Calculated properties

Within LAK on r2SCAN geometries, an In atom (bonded to 4 O; to 5 O without the defect; 3.97 Å from the defect) at an O vacancy holding two H (charge +2; as one H on metal and a hydroxyl; the missing O was bonded to 2 Ga and 1 Zn; nearest metals Ga at 1.8 Å, Zn at 1.9 Å, Ga at 2.4 Å, In at 2.8 Å and Zn at 3.6 Å) in InGaZnO₄ quenched into the amorphous state at 270 K ps⁻¹ (remark: such values missed their lab check, which had only other elements; a learned potential made the glass; includes a lasting rearrangement of the glass) is found to have a ¹¹⁵In quadrupolar coupling constant C_Q of -272 MHz.